Calculated properties

[PBEsol] NO2SrTa (Pmc21): heat of formation = -2.5 eV/atom
[HSE06] Cd4SeTe3 (Amm2): average electron effective mass = 0.10 m_0
[HSE06] ScInO3 (R3), Ge substituting for In (site 1 of 2), 1 in 8 (remark: doubtful): total spin magnetic moment of the cell = 0.000 Bohr magnetons, largest atomic spin magnetic moment = 0.000 Bohr magnetons
[HSE06] Sc2ZrNiCu2AlGa2 (Amm2): near-Fermi-level density of states (DOS, window half-width ≈ 0.4 eV) = 0.492 states/eV per atom
[BEEF-vdW] MnO8Rh2Te (P2/m), neutral Mn-on-Rh antisite (MnRh), 24-atom cell: near-Fermi-level density of states (DOS, window half-width ≈ 0.4 eV) = 0.372 states/eV per atom, spin polarization near EF = 25.74 %, total spin magnetic moment of the cell = 9.458 Bohr magnetons, largest atomic spin magnetic moment = 3.078 Bohr magnetons
[PBEsol] intermetallic HfNiGa (P-62m), Li substituting for Ga (LiGa), 1 in 9: substitution energy E_sub = 1.7 eV
[LDA] YBr3 (yttrium bromide) (R-3), ultrathin sheet, 3 layers: VBM depth below vacuum = 7.5 eV
[TM] Sc3Zn9Al2 (C2/m): near-Fermi-level density of states (DOS, window half-width ≈ 0.4 eV) = 0.449 states/eV per atom